hybrid DFT (HSE06) run on alpha-quartz GeO2 (P3121), Ca on Ge's site (remark: this charge state isn't settled) finished: dNN(Ca–O) at q = +4 = 2.20 angstrom, Ca displacement from the ideal lattice site, charge state +4 = 2.21 angstrom, dNN(Ca–O) at q = +3 = 2.16 angstrom, Ca displacement from the ideal lattice site, charge state +3 = 2.04 angstrom, dNN(Ca–O) at q = 0 = 2.09 angstrom, Ca displacement from the ideal lattice site, charge state 0 = 1.67 angstrom
DD-RSH-CAM run on PZT 50/50 (Pb2ZrTiO6) (R3m), calcium incorporated on the lead sublattice, Wyckoff 3a site, 9-fold coordinated by O, mean neighbour distance 2.77 Å (remark: this charge state isn't settled) finished: dNN(Ca–O) at q = +4 = 2.39 angstrom, Ca displacement from the ideal lattice site, charge state +4 = 0.19 angstrom, dNN(Ca–O) at q = +3 = 2.32 angstrom, Ca displacement from the ideal lattice site, charge state +3 = 0.45 angstrom, dNN(Ca–O) at q = 0 = 2.37 angstrom, Ca displacement from the ideal lattice site, charge state 0 = 0.27 angstrom
DD-RSH-CAM run on YAG (Y3Al5O12) (Ia-3d), Ca on Y's site finished: dNN(Ca–O) at q = -1 = 2.36 angstrom, Ca displacement from the ideal lattice site, charge state -1 = 0.00 angstrom